DFT results

DFT-LDA predicts that RbHS in Cmcm (relaxed at 3 GPa from an Ama2 cell) has an enthalpy relative to the Cmcm structure of -0.020 meV/atom.